Relaxed structures from a DFT study of F at the (20-21)[1-210] symmetric tilt grain boundary in hcp Ru

They can include metastable forms and reference structures, such as a clean host or a free molecule. Learned potentials proposed many of the starting structures, and made any amorphous part.

A periodic cell (FRu131), relaxed in r2SCAN with the first 18 atoms held:
132
Lattice="8.1123 0 0 -4.0562 8.8405 0 0 0 25.0707" pbc="T T T"
Ru 1.352 1.648 0
Ru 4.056 1.648 0
Ru 6.76 1.648 0
Ru -1.352 8.221 0
Ru 1.352 8.221 0
Ru 4.056 8.221 0
Ru -1.352 4.112 1.175
Ru 1.352 4.112 1.175
Ru 4.056 4.112 1.175
Ru -2.704 6.351 1.331
Ru 0 6.351 1.331
Ru 2.704 6.351 1.331
Ru -2.704 6.351 23.74
Ru 0 6.351 23.74
Ru 2.704 6.351 23.74
Ru -1.352 4.112 23.895
Ru 1.352 4.112 23.895
Ru 4.056 4.112 23.895
Ru 1.349 0.003 2.205
Ru 4.054 0.003 2.206
Ru 6.758 0.003 2.205
Ru 0 2.247 2.369
Ru 2.704 2.248 2.372
Ru 5.409 2.248 2.372
Ru -0.001 4.713 3.391
Ru 2.703 4.714 3.393
Ru 5.407 4.714 3.393
Ru -1.352 6.994 3.521
Ru 1.351 6.995 3.521
Ru 4.056 6.996 3.521
Ru -0.003 0.614 4.487
Ru 2.702 0.613 4.487
Ru 5.405 0.613 4.487
Ru 1.356 2.863 4.665
Ru 4.056 2.863 4.664
Ru 6.757 2.863 4.664
Ru 4.052 5.35 5.622
Ru -1.353 5.353 5.618
Ru 1.346 5.354 5.618
Ru -2.701 7.613 5.806
Ru 0 7.607 5.812
Ru 2.702 7.613 5.806
Ru 1.349 1.23 6.735
Ru 4.053 1.225 6.738
Ru 6.756 1.229 6.736
Ru 0.001 3.49 6.92
Ru 2.692 3.497 6.938
Ru 5.421 3.498 6.939
Ru -2.706 5.985 7.872
Ru -0.002 5.966 7.898
Ru 2.7 5.986 7.872
Ru -1.351 8.218 8.067
Ru 1.351 8.219 8.066
Ru 4.056 8.225 8.052
Ru 2.706 1.841 9.017
Ru 5.399 1.841 9.018
Ru -0.003 1.865 9.02
Ru -1.371 4.13 9.143
Ru 1.369 4.129 9.142
Ru 4.055 4.121 9.132
Ru 4.053 6.623 10.146
Ru -1.346 6.598 10.193
Ru 1.34 6.598 10.192
Ru 1.363 0.008 10.331
Ru 6.748 0.007 10.331
Ru -0.001 8.816 10.344
Ru 1.381 2.469 11.213
Ru 4.051 2.48 11.206
Ru 6.722 2.469 11.213
Ru 5.344 4.749 11.343
Ru 2.764 4.75 11.342
F 0 4.068 11.672
Ru -0.002 0.612 12.539
Ru 2.701 0.614 12.54
Ru 5.407 0.614 12.541
Ru -2.709 7.182 12.522
Ru -0.004 7.179 12.529
Ru 2.698 7.183 12.523
Ru -0.001 4.735 13.68
Ru 2.7 4.717 13.684
Ru 5.41 4.718 13.684
Ru 1.356 2.472 13.874
Ru 4.052 2.482 13.869
Ru 6.748 2.474 13.874
Ru -2.705 8.816 14.739
Ru -0.001 8.834 14.735
Ru 2.704 8.816 14.738
Ru -1.348 6.584 14.888
Ru 1.344 6.585 14.888
Ru 4.054 6.573 14.896
Ru -1.343 4.13 15.894
Ru 1.34 4.129 15.894
Ru 4.055 4.123 15.923
Ru -0.002 1.837 16.048
Ru 2.701 1.851 16.054
Ru 5.408 1.85 16.053
Ru -1.352 8.225 17.012
Ru 1.35 8.224 17.011
Ru 4.055 8.22 17.014
Ru -2.704 5.97 17.188
Ru -0.003 5.976 17.188
Ru 2.699 5.97 17.188
Ru 0 3.485 18.142
Ru 2.705 3.485 18.149
Ru 5.408 3.484 18.149
Ru 1.348 1.226 18.336
Ru 4.053 1.224 18.336
Ru 6.758 1.226 18.336
Ru -2.703 7.607 19.262
Ru 0.001 7.608 19.263
Ru 2.704 7.607 19.262
Ru -1.354 5.347 19.449
Ru 1.349 5.347 19.449
Ru 4.053 5.349 19.448
Ru 1.351 2.861 20.405
Ru 4.056 2.861 20.405
Ru 6.762 2.861 20.405
Ru -0.002 0.609 20.586
Ru 2.702 0.61 20.585
Ru 5.407 0.611 20.586
Ru -1.354 6.992 21.549
Ru 1.351 6.993 21.549
Ru 4.055 6.991 21.549
Ru -0.001 4.713 21.679
Ru 2.703 4.712 21.679
Ru 5.408 4.712 21.679
Ru -0.001 2.246 22.702
Ru 2.704 2.247 22.701
Ru 5.407 2.246 22.701
Ru 1.35 0.002 22.863
Ru 4.054 0.002 22.865
Ru 6.758 0.002 22.863

A periodic cell (FRu131), relaxed in r2SCAN with the first 18 atoms held:
132
Lattice="8.1123 0 0 -4.0562 8.8405 0 0 0 25.0707" pbc="T T T"
Ru 1.352 1.648 0
Ru 4.056 1.648 0
Ru 6.76 1.648 0
Ru -1.352 8.221 0
Ru 1.352 8.221 0
Ru 4.056 8.221 0
Ru -1.352 4.112 1.175
Ru 1.352 4.112 1.175
Ru 4.056 4.112 1.175
Ru -2.704 6.351 1.331
Ru 0 6.351 1.331
Ru 2.704 6.351 1.331
Ru -2.704 6.351 23.74
Ru 0 6.351 23.74
Ru 2.704 6.351 23.74
Ru -1.352 4.112 23.895
Ru 1.352 4.112 23.895
Ru 4.056 4.112 23.895
Ru 1.349 0.003 2.205
Ru 4.052 0.004 2.207
Ru 6.759 0.004 2.208
Ru 0 2.247 2.367
Ru 2.704 2.248 2.367
Ru 5.408 2.246 2.37
Ru -0.002 4.714 3.389
Ru 2.703 4.714 3.389
Ru 5.407 4.71 3.388
Ru -1.353 6.993 3.519
Ru 1.351 6.994 3.522
Ru 4.056 6.993 3.518
Ru -0.003 0.61 4.483
Ru 2.701 0.611 4.483
Ru 5.405 0.614 4.484
Ru 1.352 2.862 4.656
Ru 4.056 2.86 4.666
Ru 6.76 2.86 4.666
Ru -1.355 5.351 5.617
Ru 1.348 5.351 5.615
Ru 4.051 5.351 5.616
Ru -2.704 7.606 5.802
Ru 0 7.614 5.806
Ru 2.705 7.613 5.806
Ru 1.348 1.227 6.736
Ru 4.036 1.232 6.749
Ru 6.772 1.232 6.749
Ru 0.003 3.487 6.916
Ru 2.7 3.487 6.917
Ru 5.409 3.491 6.912
Ru -2.708 5.97 7.874
Ru -0.001 5.975 7.874
Ru 2.699 5.976 7.875
Ru 1.352 8.214 8.045
Ru -1.356 8.214 8.06
Ru 4.06 8.215 8.06
Ru -0.004 1.839 9.004
Ru 2.7 1.84 9.003
Ru 5.404 1.838 8.995
Ru -1.344 4.112 9.143
Ru 4.044 4.112 9.143
Ru 1.351 4.146 9.159
Ru -1.364 6.582 10.181
Ru 1.348 6.599 10.155
Ru 4.061 6.582 10.181
Ru 4.044 0 10.319
Ru 6.77 0 10.319
Ru 1.352 0.005 10.363
Ru 4.097 2.474 11.197
Ru 6.705 2.474 11.197
Ru -0.017 4.741 11.327
Ru 2.718 4.744 11.327
Ru 5.407 4.732 11.356
F 1.347 2.998 11.78
Ru -0.042 0.591 12.521
Ru 2.744 0.591 12.522
Ru 5.407 0.588 12.537
Ru -2.708 7.186 12.531
Ru -0.008 7.175 12.535
Ru 2.703 7.177 12.536
Ru -0.015 4.735 13.725
Ru 2.718 4.734 13.726
Ru 5.407 4.724 13.716
Ru 1.348 2.477 13.852
Ru 4.051 2.471 13.853
Ru 6.758 2.473 13.852
Ru -2.705 8.819 14.729
Ru -0.004 8.824 14.739
Ru 2.707 8.824 14.739
Ru -1.357 6.59 14.91
Ru 1.351 6.59 14.912
Ru 4.058 6.59 14.91
Ru -1.354 4.117 15.92
Ru 1.352 4.122 15.92
Ru 4.057 4.116 15.92
Ru 0.007 1.848 16.038
Ru 2.694 1.847 16.038
Ru 5.407 1.835 16.055
Ru -1.353 8.227 17.014
Ru 1.351 8.221 17.018
Ru 4.055 8.227 17.014
Ru -2.706 5.974 17.196
Ru -0.003 5.968 17.196
Ru 2.702 5.968 17.195
Ru 0 3.481 18.151
Ru 2.705 3.481 18.151
Ru 5.41 3.483 18.154
Ru 1.349 1.226 18.335
Ru 4.056 1.225 18.339
Ru 6.755 1.225 18.34
Ru -2.704 7.607 19.266
Ru 0 7.606 19.265
Ru 2.705 7.606 19.265
Ru -1.354 5.348 19.454
Ru 1.349 5.346 19.451
Ru 4.053 5.347 19.454
Ru 1.352 2.859 20.407
Ru 4.056 2.86 20.409
Ru 6.761 2.86 20.409
Ru -0.001 0.61 20.587
Ru 2.702 0.61 20.587
Ru 5.407 0.609 20.586
Ru -1.353 6.991 21.551
Ru 1.351 6.991 21.551
Ru 4.056 6.992 21.551
Ru -0.002 4.711 21.681
Ru 2.704 4.711 21.682
Ru 5.407 4.712 21.681
Ru 0 2.245 22.703
Ru 2.703 2.246 22.703
Ru 5.408 2.246 22.702
Ru 1.351 0.002 22.865
Ru 4.054 0.002 22.865
Ru 6.759 0.001 22.865

A periodic cell (FRu131), relaxed in r2SCAN with the first 18 atoms held:
132
Lattice="8.1123 0 0 -4.0562 8.8405 0 0 0 25.0707" pbc="T T T"
Ru 1.352 1.648 0
Ru 4.056 1.648 0
Ru 6.76 1.648 0
Ru -1.352 8.221 0
Ru 1.352 8.221 0
Ru 4.056 8.221 0
Ru -1.352 4.112 1.175
Ru 1.352 4.112 1.175
Ru 4.056 4.112 1.175
Ru -2.704 6.351 1.331
Ru 0 6.351 1.331
Ru 2.704 6.351 1.331
Ru -2.704 6.351 23.74
Ru 0 6.351 23.74
Ru 2.704 6.351 23.74
Ru -1.352 4.112 23.895
Ru 1.352 4.112 23.895
Ru 4.056 4.112 23.895
Ru 1.351 0.003 2.202
Ru 4.055 0.002 2.203
Ru 6.76 0.004 2.203
Ru 0.001 2.247 2.366
Ru 2.705 2.247 2.365
Ru 5.41 2.246 2.365
Ru 0.001 4.714 3.387
Ru 2.706 4.713 3.387
Ru 5.41 4.712 3.385
Ru -1.351 6.992 3.517
Ru 1.354 6.993 3.517
Ru 4.058 6.992 3.514
Ru 0.002 0.611 4.479
Ru 2.705 0.61 4.479
Ru 5.409 0.611 4.478
Ru 1.356 2.861 4.656
Ru 4.061 2.861 4.653
Ru 6.763 2.862 4.655
Ru -1.351 5.349 5.611
Ru 1.354 5.348 5.609
Ru 4.055 5.346 5.603
Ru -2.701 7.605 5.804
Ru 0.006 7.607 5.797
Ru 2.711 7.605 5.8
Ru 1.354 1.226 6.724
Ru 4.058 1.23 6.722
Ru 6.762 1.228 6.724
Ru 0.007 3.483 6.912
Ru 2.71 3.489 6.913
Ru 5.415 3.491 6.916
Ru -2.685 5.979 7.89
Ru 0.001 5.971 7.878
Ru 2.703 5.978 7.876
Ru -1.348 8.233 8.038
Ru 1.358 8.235 8.037
Ru 4.063 8.232 8.044
Ru 0.005 1.832 9.018
Ru 2.71 1.847 9.009
Ru 5.408 1.842 9.013
Ru -1.345 4.095 9.144
Ru 1.358 4.098 9.136
Ru 4.062 4.112 9.148
Ru -1.324 6.576 10.09
Ru 1.391 6.577 10.093
Ru 4.056 6.582 10.146
Ru 4.08 0.022 10.304
Ru -2.678 8.824 10.334
Ru 2.703 8.824 10.339
Ru 1.355 2.486 11.209
Ru 4.055 2.474 11.214
Ru 6.753 2.478 11.209
Ru 2.706 4.734 11.348
Ru 0.032 4.701 11.402
Ru 5.41 4.724 11.35
F -0.663 6.927 12.196
Ru -0.007 0.625 12.539
Ru 2.658 0.626 12.548
Ru 5.429 0.609 12.537
Ru 2.725 7.156 12.536
Ru -2.797 7.164 12.59
Ru -0.003 4.726 13.691
Ru 2.687 4.736 13.725
Ru 5.41 4.728 13.728
Ru 1.347 2.482 13.859
Ru 4.047 2.474 13.859
Ru 6.743 2.48 13.858
Ru 4.053 0.002 14.742
Ru 2.683 8.828 14.737
Ru -2.697 8.837 14.752
Ru 4.043 6.591 14.916
Ru -1.381 6.582 14.98
Ru 1.347 6.587 14.956
Ru -1.36 4.097 15.933
Ru 1.339 4.104 15.929
Ru 4.048 4.115 15.921
Ru -0.01 1.831 16.055
Ru 2.699 1.847 16.059
Ru 5.393 1.845 16.058
Ru -1.358 8.234 17.038
Ru 1.343 8.231 17.032
Ru 4.046 8.229 17.029
Ru -2.704 5.978 17.189
Ru -0.01 5.973 17.198
Ru 2.683 5.979 17.195
Ru -0.004 3.482 18.159
Ru 2.699 3.489 18.156
Ru 5.402 3.49 18.157
Ru 1.343 1.228 18.346
Ru 4.048 1.229 18.347
Ru 6.751 1.228 18.345
Ru -2.71 7.607 19.268
Ru -0.003 7.609 19.276
Ru 2.701 7.608 19.27
Ru -1.361 5.349 19.459
Ru 1.346 5.349 19.462
Ru 4.048 5.348 19.462
Ru 1.349 2.861 20.415
Ru 4.053 2.862 20.416
Ru 6.756 2.862 20.415
Ru -0.005 0.612 20.592
Ru 2.699 0.612 20.592
Ru 5.403 0.612 20.592
Ru -1.355 6.994 21.555
Ru 1.349 6.994 21.556
Ru 4.053 6.993 21.555
Ru -0.003 4.713 21.684
Ru 2.699 4.713 21.685
Ru 5.405 4.713 21.683
Ru -0.003 2.247 22.704
Ru 2.701 2.247 22.706
Ru 5.406 2.247 22.705
Ru 1.349 0.003 22.867
Ru 4.053 0.003 22.868
Ru 6.757 0.004 22.868

A periodic cell (FRu131), relaxed in r2SCAN with the first 18 atoms held:
132
Lattice="8.1123 0 0 -4.0562 8.8405 0 0 0 25.0707" pbc="T T T"
Ru 1.352 1.648 0
Ru 4.056 1.648 0
Ru 6.76 1.648 0
Ru -1.352 8.221 0
Ru 1.352 8.221 0
Ru 4.056 8.221 0
Ru -1.352 4.112 1.175
Ru 1.352 4.112 1.175
Ru 4.056 4.112 1.175
Ru -2.704 6.351 1.331
Ru 0 6.351 1.331
Ru 2.704 6.351 1.331
Ru -2.704 6.351 23.74
Ru 0 6.351 23.74
Ru 2.704 6.351 23.74
Ru -1.352 4.112 23.895
Ru 1.352 4.112 23.895
Ru 4.056 4.112 23.895
Ru 1.35 0.003 2.205
Ru 4.053 0.001 2.206
Ru 6.758 0.001 2.206
Ru 5.407 2.239 2.35
Ru -0.004 2.247 2.374
Ru 2.708 2.247 2.374
Ru 0.002 4.713 3.391
Ru 2.7 4.713 3.391
Ru 5.407 4.705 3.392
Ru -1.353 6.991 3.518
Ru 1.351 6.989 3.525
Ru 4.055 6.991 3.518
Ru -0.002 0.607 4.487
Ru 2.7 0.608 4.486
Ru 5.406 0.603 4.486
Ru 1.352 2.856 4.653
Ru 4.043 2.87 4.69
Ru 6.773 2.87 4.691
Ru 1.348 5.336 5.64
Ru -1.358 5.357 5.613
Ru 4.056 5.357 5.612
Ru -2.704 7.598 5.807
Ru 0 7.601 5.806
Ru 2.703 7.601 5.807
Ru 1.347 1.233 6.742
Ru 4.051 1.208 6.729
Ru 6.757 1.207 6.73
Ru -0.055 3.481 6.912
Ru 2.76 3.48 6.912
Ru 5.409 3.469 6.918
Ru -2.707 5.985 7.862
Ru -0.009 5.998 7.902
Ru 2.707 5.998 7.905
Ru -1.349 8.204 8.059
Ru 1.35 8.212 8.063
Ru 4.052 8.202 8.059
F 1.357 3.922 8.541
Ru -0.028 1.778 9.046
Ru 2.725 1.78 9.046
Ru 5.405 1.826 9.01
Ru -1.418 4.118 9.161
Ru 4.12 4.118 9.163
Ru -1.344 6.571 10.178
Ru 1.348 6.623 10.15
Ru 4.043 6.572 10.178
Ru -2.706 8.823 10.344
Ru -0.008 8.835 10.336
Ru 2.708 8.834 10.335
Ru 1.347 2.503 11.16
Ru 4.053 2.479 11.199
Ru 6.753 2.479 11.199
Ru 0.069 4.682 11.306
Ru 2.631 4.682 11.304
Ru 5.405 4.731 11.383
Ru 0.004 0.626 12.534
Ru 2.696 0.626 12.535
Ru 5.407 0.615 12.539
Ru -2.708 7.198 12.542
Ru -0.009 7.205 12.527
Ru 2.705 7.204 12.527
Ru -0.013 4.743 13.671
Ru 2.716 4.744 13.671
Ru 5.408 4.736 13.715
Ru 1.349 2.5 13.845
Ru 4.051 2.495 13.857
Ru 6.758 2.495 13.857
Ru 1.351 0 14.738
Ru 4.056 0.004 14.739
Ru 6.759 0.004 14.739
Ru -1.353 6.601 14.901
Ru 1.35 6.597 14.884
Ru 4.054 6.602 14.901
Ru -1.348 4.132 15.916
Ru 1.351 4.135 15.887
Ru 4.05 4.132 15.916
Ru 0 1.855 16.049
Ru 2.701 1.855 16.049
Ru 5.407 1.856 16.047
Ru -1.352 8.233 17.015
Ru 1.351 8.233 17.01
Ru 4.055 8.234 17.015
Ru -2.706 5.982 17.189
Ru 0.001 5.98 17.187
Ru 2.699 5.98 17.186
Ru 0.002 3.494 18.144
Ru 2.704 3.493 18.144
Ru 5.409 3.494 18.144
Ru 1.349 1.235 18.334
Ru 4.053 1.234 18.333
Ru 6.758 1.234 18.334
Ru -2.703 7.614 19.262
Ru 0.001 7.615 19.262
Ru 2.704 7.615 19.262
Ru -1.354 5.356 19.448
Ru 1.349 5.354 19.448
Ru 4.052 5.356 19.448
Ru 1.353 2.866 20.405
Ru 4.056 2.867 20.404
Ru 6.761 2.866 20.404
Ru -0.002 0.615 20.584
Ru 2.703 0.615 20.584
Ru 5.407 0.615 20.585
Ru -1.352 6.996 21.549
Ru 4.055 6.996 21.549
Ru 1.351 6.995 21.55
Ru 0 4.716 21.679
Ru 2.703 4.716 21.679
Ru 5.407 4.715 21.679
Ru -0.001 2.249 22.7
Ru 2.703 2.249 22.7
Ru 5.408 2.249 22.698
Ru 1.35 0.004 22.864
Ru 4.054 0.004 22.865
Ru 6.758 0.004 22.865

A periodic cell (FRu132), relaxed in r2SCAN with the first 18 atoms held:
133
Lattice="8.1123 0 0 -4.0562 8.8405 0 0 0 25.0707" pbc="T T T"
Ru 1.352 1.648 0
Ru 4.056 1.648 0
Ru 6.76 1.648 0
Ru -1.352 8.221 0
Ru 1.352 8.221 0
Ru 4.056 8.221 0
Ru -1.352 4.112 1.175
Ru 1.352 4.112 1.175
Ru 4.056 4.112 1.175
Ru -2.704 6.351 1.331
Ru 0 6.351 1.331
Ru 2.704 6.351 1.331
Ru -2.704 6.351 23.74
Ru 0 6.351 23.74
Ru 2.704 6.351 23.74
Ru -1.352 4.112 23.895
Ru 1.352 4.112 23.895
Ru 4.056 4.112 23.895
Ru 1.349 0.008 2.195
Ru 4.053 0.008 2.195
Ru 6.758 0.007 2.195
Ru 0 2.25 2.358
Ru 2.704 2.251 2.358
Ru 5.409 2.251 2.357
Ru -0.001 4.718 3.375
Ru 2.703 4.719 3.376
Ru 5.407 4.719 3.376
Ru -1.353 7.001 3.504
Ru 1.352 7.001 3.504
Ru 4.056 7.002 3.505
Ru -0.003 0.622 4.465
Ru 2.701 0.623 4.463
Ru 5.406 0.623 4.463
Ru 1.353 2.871 4.642
Ru 4.056 2.872 4.642
Ru 6.76 2.871 4.643
Ru -1.358 5.363 5.59
Ru 1.351 5.363 5.59
Ru 4.053 5.362 5.591
Ru -2.705 7.622 5.779
Ru 0 7.625 5.772
Ru 2.706 7.622 5.78
Ru 1.348 1.246 6.706
Ru 4.053 1.249 6.704
Ru 6.757 1.246 6.706
Ru 0.001 3.499 6.888
Ru 2.706 3.504 6.893
Ru 5.408 3.503 6.893
Ru -2.7 5.992 7.846
Ru -0.003 5.984 7.821
Ru 2.696 5.992 7.846
Ru -1.347 8.248 8.009
Ru 1.347 8.248 8.008
Ru 4.056 8.248 8.025
Ru -0.003 1.871 8.981
Ru 2.704 1.871 8.986
Ru 5.401 1.871 8.985
Ru -1.348 4.139 9.118
Ru 1.345 4.14 9.117
Ru 4.055 4.151 9.131
Ru -1.35 6.601 10.069
Ru 1.343 6.602 10.068
Ru 4.054 6.618 10.133
Ru 1.364 0.026 10.269
Ru 4.055 0.035 10.291
Ru 6.747 0.026 10.269
Ru 1.336 2.494 11.187
Ru 4.051 2.511 11.195
Ru 6.765 2.493 11.187
Ru 2.671 4.721 11.324
Ru 5.439 4.721 11.325
Ru -0.002 4.752 11.337
Ru -2.489 7.268 12.294
Ru 2.48 7.267 12.295
Ru -0.002 0.603 12.505
Ru 2.719 0.679 12.522
Ru 5.39 0.679 12.522
Ru -0.004 7.201 12.608
F 4.052 6.444 13.18
Ru 2.632 4.621 13.694
Ru 5.478 4.623 13.695
Ru -0.002 4.717 13.722
Ru 1.336 2.454 13.87
Ru 4.053 2.474 13.898
Ru 6.769 2.455 13.87
Ru -2.704 8.804 14.751
Ru -0.001 8.819 14.758
Ru 2.701 8.804 14.751
Ru -1.342 6.56 14.936
Ru 1.339 6.559 14.937
Ru 4.054 6.575 15.201
Ru 1.342 4.093 15.95
Ru -1.344 4.093 15.95
Ru 4.055 4.075 15.958
Ru -0.002 1.822 16.07
Ru 2.693 1.811 16.071
Ru 5.416 1.81 16.072
Ru -1.35 8.213 17.04
Ru 1.348 8.213 17.04
Ru 4.055 8.237 17.087
Ru -2.708 5.949 17.237
Ru 2.704 5.949 17.238
Ru -0.002 5.956 17.219
Ru 0 3.47 18.174
Ru 2.701 3.473 18.177
Ru 5.412 3.473 18.176
Ru 1.358 1.216 18.366
Ru 4.053 1.218 18.354
Ru 6.749 1.216 18.367
Ru -2.699 7.599 19.295
Ru 0 7.595 19.284
Ru 2.701 7.598 19.295
Ru -1.347 5.334 19.488
Ru 1.342 5.334 19.487
Ru 4.054 5.336 19.48
Ru 1.352 2.849 20.43
Ru 6.761 2.849 20.431
Ru 4.056 2.853 20.425
Ru -0.001 0.604 20.605
Ru 2.704 0.604 20.603
Ru 5.406 0.603 20.603
Ru -1.352 6.988 21.567
Ru 1.35 6.988 21.567
Ru 4.055 6.987 21.565
Ru -0.001 4.707 21.697
Ru 2.703 4.706 21.694
Ru 5.407 4.705 21.695
Ru -0.001 2.242 22.716
Ru 2.704 2.242 22.714
Ru 5.407 2.242 22.714
Ru 1.35 0 22.873
Ru 4.054 0.001 22.875
Ru 6.758 0 22.873

A periodic cell (FRu131), relaxed in r2SCAN with the first 18 atoms held:
132
Lattice="8.1123 0 0 -4.0562 8.8405 0 0 0 25.0707" pbc="T T T"
Ru 1.352 1.648 0
Ru 4.056 1.648 0
Ru 6.76 1.648 0
Ru -1.352 8.221 0
Ru 1.352 8.221 0
Ru 4.056 8.221 0
Ru -1.352 4.112 1.175
Ru 1.352 4.112 1.175
Ru 4.056 4.112 1.175
Ru -2.704 6.351 1.331
Ru 0 6.351 1.331
Ru 2.704 6.351 1.331
Ru -2.704 6.351 23.74
Ru 0 6.351 23.74
Ru 2.704 6.351 23.74
Ru -1.352 4.112 23.895
Ru 1.352 4.112 23.895
Ru 4.056 4.112 23.895
Ru 1.349 0 2.204
Ru 4.053 0.002 2.204
Ru 6.757 0.003 2.204
Ru -0.001 2.245 2.365
Ru 2.704 2.245 2.365
Ru 5.407 2.247 2.368
Ru -0.002 4.708 3.389
Ru 2.703 4.709 3.388
Ru 5.407 4.71 3.391
Ru -1.352 6.987 3.523
Ru 1.351 6.987 3.513
Ru 4.054 6.987 3.523
Ru -0.005 0.606 4.48
Ru 2.702 0.606 4.48
Ru 5.404 0.603 4.479
Ru 1.351 2.852 4.654
Ru 4.056 2.858 4.66
Ru 6.76 2.857 4.66
Ru 1.348 5.34 5.614
Ru -1.343 5.351 5.627
Ru 4.038 5.352 5.627
Ru -2.705 7.605 5.798
Ru 0.003 7.6 5.798
Ru 2.699 7.6 5.798
Ru 1.348 1.211 6.73
Ru 4.058 1.215 6.729
Ru 6.75 1.215 6.729
Ru 0.002 3.466 6.913
Ru 2.701 3.466 6.913
Ru 5.407 3.477 6.91
Ru -2.708 5.962 7.864
Ru 0.005 5.966 7.88
Ru 2.691 5.967 7.879
Ru -1.345 8.215 8.046
Ru 4.046 8.216 8.047
Ru 1.351 8.22 8.082
Ru -0.007 1.826 9.015
Ru 2.702 1.827 9.013
Ru 5.403 1.825 9.01
Ru -1.359 4.115 9.121
Ru 4.056 4.116 9.122
Ru 1.35 4.097 9.155
Ru -1.413 6.585 10.133
Ru 4.106 6.586 10.134
Ru 1.349 0.007 10.325
Ru 4.047 0.012 10.297
Ru 6.762 0.011 10.297
Ru 1.346 2.485 11.195
Ru 4.049 2.502 11.203
Ru 6.755 2.502 11.204
F 1.347 6.512 11.158
Ru -0.046 4.697 11.313
Ru 2.741 4.695 11.314
Ru 5.404 4.71 11.365
Ru 0.006 0.635 12.535
Ru 2.693 0.635 12.535
Ru 5.404 0.61 12.522
Ru -2.709 7.203 12.524
Ru -0.083 7.208 12.617
Ru 2.775 7.209 12.62
Ru 0 4.727 13.7
Ru 2.702 4.727 13.7
Ru 5.407 4.736 13.714
Ru 1.349 2.5 13.863
Ru 4.054 2.492 13.863
Ru 6.756 2.492 13.863
Ru 1.351 0.013 14.746
Ru -0.004 8.839 14.745
Ru 2.706 8.838 14.746
Ru -1.35 6.597 14.917
Ru 1.35 6.59 14.903
Ru 4.05 6.598 14.916
Ru -1.353 4.135 15.921
Ru 1.351 4.135 15.923
Ru 4.055 4.135 15.922
Ru -0.001 1.851 16.055
Ru 2.704 1.852 16.056
Ru 5.407 1.854 16.052
Ru -1.353 8.231 17.022
Ru 1.351 8.233 17.016
Ru 4.057 8.231 17.021
Ru -2.706 5.977 17.208
Ru -0.005 5.981 17.198
Ru 2.705 5.981 17.199
Ru 0.001 3.491 18.153
Ru 2.704 3.491 18.152
Ru 5.409 3.492 18.153
Ru 1.35 1.234 18.34
Ru 4.054 1.234 18.34
Ru 6.757 1.233 18.339
Ru -2.703 7.616 19.271
Ru 0.001 7.614 19.269
Ru 2.705 7.615 19.269
Ru -1.354 5.355 19.456
Ru 1.35 5.356 19.456
Ru 4.053 5.355 19.456
Ru 1.353 2.866 20.409
Ru 4.057 2.865 20.411
Ru 6.761 2.865 20.41
Ru -0.001 0.616 20.59
Ru 2.703 0.616 20.589
Ru 5.407 0.615 20.589
Ru -1.353 6.996 21.553
Ru 1.351 6.996 21.553
Ru 4.055 6.996 21.553
Ru -0.001 4.715 21.683
Ru 2.704 4.715 21.682
Ru 5.407 4.715 21.684
Ru 0 2.248 22.704
Ru 2.704 2.249 22.704
Ru 5.408 2.248 22.703
Ru 1.35 0.005 22.867
Ru 4.055 0.004 22.867
Ru 6.758 0.004 22.867
